DFT results

With HSE, we obtain for H interstitial in 2:2:1 (In:Ga:Zn) amorphous In-Ga-Zn oxide (remark: a learned potential made the glass; not checked against measurements; some of its traps are shallow in r2SCAN, and may ionise in a larger cell) a standard deviation over sites of the energy difference ΔE (hydroxyl adjacent to two trapped electrons minus hydride) at charge -1 of 0.38 eV.
With r²SCAN, we obtain for amorphous indium gallium oxide (In:Ga = 1:2 in atomic ratio) with interstitial hydrogen (remark: a learned potential made the glass; not checked against measurements; some of its traps are shallow in r2SCAN, and may ionise in a larger cell) a standard deviation over sites of the energy difference ΔE (hydroxyl adjacent to two trapped electrons minus hydride) at charge -1 of 0.40 eV.